Simulation summary

When Ni6AlSi2 (space group P-62m) is calculated with GGA-PBE, the ρ_calc is 7.12 g/cm3, the E_coh is 5.05 eV per atom and the total density of states (TDOS) at EF is 0.54 per eV per atom.
We ran r2SCAN meta-GGA on BaLa2FeS5 (space group I4/mcm) and found that its ρ_calc is 4.83 g/cm3, its energy above the convex hull of competing phases is 0 meV/atom and its E_coh is 5.35 eV per atom.
We ran optB86b-vdW on LiTiPtIn (space group F-43m) and found that its ρ_calc is 9.59 g/cm3.
When Na4Gd2O5 (space group I4/mmm) is calculated with r2SCAN meta-GGA, the ρ_calc is 3.91 g/cm3, the energy above the convex hull of competing phases is 167 meV/atom and the E_coh is 4.76 eV per atom.